Calculated properties

fluorinated (001)-oriented m-HfO$_2$ slab with 7.6 bridge-bonded F atoms per nm², C atom (bonded to 3 H and N; one of 2 alike) of intact adsorbed SiMe3(NMe2), coverage 0.95 per nm² by HSE06 ΔSCF on r²SCAN+rVV10 geometries (remark: its lab check passed, but had no case like this; one of several forms of this termination; the surface is metastable, as it has a lower form) → core-level C 1s binding energy (from the vacuum level of the adsorbate-free surface, calibrated to one measured line) 290.97 eV
Ru(0001)-p(2×2)-O (θ = 1/4, hcp sites), C atom (bonded to 3 H and O; one of 3 alike) of intact adsorbed Si(nPr)(OMe)3, coverage 0.57 per nm² by RPBE ΔSCF on r²SCAN+rVV10 geometries (remark: its lab check passed, but had no case like this) → core-level C 1s binding energy (from the Fermi level, calibrated to one measured line) 286.22 eV
bare silicon (111) in the adatom and rest-atom (2×2) reconstruction, C atom (in C2H6Al; bonded to 3 H and Al; one of 2 alike) of reacted AlMe3 (split into C2H6Al (on Si) and CH3 (on Si)), coverage 0.65 per nm² by PBEsol ΔSCF on r²SCAN+rVV10 geometries (remark: its lab check passed, but had no case like this; the real surface's full reconstruction is left out; other products may be lower) → core-level C 1s binding energy (from the vacuum level of the adsorbate-free surface, calibrated to one measured line) 287.67 eV
4H-SiC (11$\bar{2}$0), clean, surface C atom (bonded to 3 Si, and to C of the adsorbate; 0.1 Å above the adsorbate-free surface's top heavy atom) beside intact adsorbed acetic acid, coverage 0.93 per nm² by HSE06 ΔSCF on r²SCAN+rVV10 geometries (remark: at best metastable, as a reacted form is lower) → core-level C 1s binding energy (from the vacuum level of the adsorbate-free surface, calibrated to one measured line) 289.14 eV, core-level C 1s binding-energy shift (relative to the substrate's own line) 1.24 eV
bare Mo(110) surface, C atom (bonded to 3 C, and to Mo of the surface) of intact adsorbed Pt(MeCp)Me3, coverage 0.89 per nm² by PBEsol ΔSCF on r²SCAN+rVV10 geometries (remark: its lab check passed, but had no case like this; partly dissociated, with a bond stretched by over 18%) → core-level C 1s binding energy (from the Fermi level, calibrated to one measured line) 284.82 eV
bare Co(0001), C atom (bonded to 3 F and C) of intact adsorbed CF3COOH, coverage 1.19 per nm² by r²SCAN ΔSCF on r²SCAN+rVV10 geometries (remark: its lab check passed, but had no case like this) → core-level C 1s binding energy (from the Fermi level, calibrated to one measured line) 291.42 eV
bare Pnma-NiSi(010) (shortest cell edge along b), C atom (bonded to 3 H and N; C-N 1.45 Å; one of 8 alike) of intact adsorbed Ta(NMe2)5, coverage 0.44 per nm² by r²SCAN ΔSCF on r²SCAN+rVV10 geometries (remark: its lab check passed, but had no case like this; the thin slab distorts; the surface is metastable, as it has a lower form; at best metastable, as a reacted form is lower; the hole is probably overscreened in this small cell; a charge-transfer final state, so the main line may lie higher) → core-level C 1s binding energy (from the Fermi level, calibrated to one measured line) 286.88 eV
Pt(111), with a quarter layer of O in fcc hollows (2×2), C atom (in C5H5; bonded to H and 2 C; one of 2 alike) of the adsorbed product of the step RuCp2 → Ru(C5H5)* + C5H5*, coverage 0.94 per nm² by r²SCAN ΔSCF on r²SCAN+rVV10 geometries (remark: its lab check passed, but had no case like this; the program warned about the relaxation's electronic state; the product may have lower forms) → core-level C 1s binding energy (from the Fermi level, calibrated to one measured line) 283.46 eV